Within HSE06, arsenic(V) oxide (As<sub>2</sub>O<sub>5</sub>) (space group C2/c) is found to have a computed E<sub>g</sub>^dir of 4.07 eV.
Within r2SCAN, the (110) surface of AgCuI2 (space group I-42d) (slab: large) is found to have a hydrogen adsorption energy calculated with the r²SCAN functional of 0.68 eV, an adsorption energy of CO calculated with the r²SCAN functional of -0.83 eV and an E<sub>ads</sub>(H) − E<sub>ads</sub>(CO) (r²SCAN) of 1.50 eV.
Within r2SCAN, Li<sub>3</sub>Mn<sub>5</sub>Pt<sub>4</sub>Sn<sub>4</sub> (space group P-43m) is found to have a ΔH<sub>f</sub> of -0.6 eV/atom.
tin(IV) pyrophosphate (SnP<sub>2</sub>O<sub>7</sub>) (space group P-1) was studied in r2SCAN+rVV10, where its computed band gap E<sub>g</sub> equals 5.1 eV.
BaMo<sub>2</sub>O<sub>5</sub> (space group P2/m) was studied in r2SCAN, where its elastic shear modulus equals 123 GPa and its E-modulus equals 305 GPa.
Within r2SCAN+rVV10, AuIn<sub>3</sub>P<sub>2</sub>Te<sub>2</sub> (space group P-4m2) is found to have a ΔH<sub>f</sub> of -0.3 eV/atom.
Within r2SCAN, a (100) slab of BaLaCuO<sub>2</sub>(BO<sub>3</sub>) (space group P4bm) (on: cation) is found to have a ΔE<sub>ads</sub>(CO) at a metal/metalloid cation site of -0.61 eV.
Within r2SCAN+D4, TaSe<sub>2</sub>Br<sub>2</sub> (space group C2/m) is found to have a net spin moment of 0.0 μB/atom.
Within r2SCAN+rVV10, Mg<sub>2</sub>SnSiP<sub>4</sub> (space group I-4) is found to have a mean atomic volume of 23 Å3/atom.
Sb<sub>2</sub>AsSe<sub>2</sub> (space group C2/m) was studied in the study of doping limits (r2SCAN+rVV10, against HSE06's band edges), where its E<sub>pin</sub>(p-type) − E<sub>VBM</sub> equals -0.27 eV.
Within r2SCAN, the V<sub>Ga</sub>[0] defect in WMoGa<sub>2</sub>B<sub>2</sub> (space group Pmmn) (Ga-rich) is found to have a defect formation energy of 0.2 eV.
UBC (space group P212121) was studied in r2SCAN, where its net spin moment equals 0.0 μB/atom.
Within LDA, GaTh<sub>2</sub>N<sub>2</sub> (space group P4/nmm) is found to have a mass density of 11.33 g cm⁻³, a formation energy with respect to competing phases of 99 meV/atom and a Fermi-level density of states of 0.37 per eV per atom.
Within r2SCAN, Hg3Tl (space group Cmcm) is found to have a ΔH<sub>f</sub> of 0.0 eV/atom.
CoPdO2 (space group P63/mmc) was studied in r2SCAN+U, where its ΔH<sub>f</sub> equals -1.0 eV/atom.
Within HSE06, AuSi<sub>7</sub>(P<sub>2</sub>O<sub>7</sub>)<sub>8</sub> (space group P-1) (remark: the magnetic order is undecided) is found to have a largest local moment of 0.40 μ_B and a μ_0M_s of 0.01 T.
A (0001) slab of Ni<sub>3</sub>GaTe<sub>2</sub> (space group P6<sub>3</sub>/mmc) was studied in RPBE, where its RPBE adsorption energy of COOH equals -0.63 eV, its RPBE adsorption energy of HCOO equals -0.92 eV and its RPBE adsorption energy difference (COOH minus HCOO) equals 0.29 eV.
scheelite-type PuGeO<sub>4</sub> was studied in r2SCAN+rVV10 (remark: the magnetic order is undecided), where its largest local moment equals 3.58 μ_B and its μ_0M_s equals 0.00 T.
Pt<sub>4</sub>Zn<sub>11</sub>Al (space group C2/m) was studied in r2SCAN, where its ΔH<sub>f</sub> equals -0.5 eV/atom.
Within r2SCAN, LiTiPt2 (space group Fm-3m) is found to have a mass density of 12.90 g cm⁻³, a formation energy with respect to competing phases of 40 meV/atom, an atomisation energy per atom of 5.29 eV/atom and a Fermi-level density of states of 0.60 per eV per atom.
Within r2SCAN, Pt<sub>3</sub>CuAg<sub>2</sub> (space group P-3m1) is found to have a K<sub>0</sub> of 191 GPa.
Mg<sub>3</sub>FePt<sub>12</sub> (space group P4/mmm) was studied in r2SCAN, where its mass density equals 17.05 g cm⁻³, its formation energy with respect to competing phases equals 1 meV/atom, its atomisation energy per atom equals 5.42 eV/atom and its Fermi-level density of states equals 0.82 per eV per atom.
Fe<sub>2</sub>O(PO<sub>4</sub>) (space group Pnma) was studied in r2SCAN+U, where its net spin moment equals 0.0 μB/atom.
Within HSE06, as a correction to r2SCAN+rVV10, the (100) surface of Rb2TeO3 (space group P21/c) (against: Si) is found to have a HSE06 ionisation potential (IP) of 5.01 eV and an EA (HSE06) of -0.08 eV.
Ni<sub>2</sub>PtAl<sub>3</sub> (space group P-3m1) was studied in r2SCAN, where its mass density equals 8.58 g cm⁻³, its formation energy with respect to competing phases equals 33 meV/atom, its atomisation energy per atom equals 5.08 eV/atom and its Fermi-level density of states equals 0.40 per eV per atom.
Within r2SCAN, a (001) slab of CaMgZnP<sub>2</sub> (space group P2/m) is found to have a surface formation energy of 0.7 J/m^2.
Within r2SCAN, Zn3Sn5Ge2P6 (space group I-43m) is found to have a mass density of 4.83 g cm⁻³, a formation energy with respect to competing phases of 37 meV/atom and an atomisation energy per atom of 3.23 eV/atom.
La<sub>32</sub>NTe<sub>23</sub> (space group I-4) was studied in r2SCAN+rVV10, where its net spin moment equals 0.0 μB/atom.
A (201) slab of YRhGeO<sub>5</sub> (space group Pbam) was studied in r2SCAN, where its ionization energy equals 5.0 eV.
Within r2SCAN, WNiPt (space group C2/c) is found to have a mean atomic volume of 14 Å3/atom.
Zr<sub>2</sub>GeO<sub>6</sub> (space group P2/c) was studied in r2SCAN, where its elastic shear modulus equals 78 GPa and its E-modulus equals 206 GPa.
BaSmAlO<sub>4</sub> (space group P2<sub>1</sub>2<sub>1</sub>2<sub>1</sub>) was studied in r2SCAN, where its mass density equals 6.39 g cm⁻³ and its formation energy with respect to competing phases equals 13 meV/atom.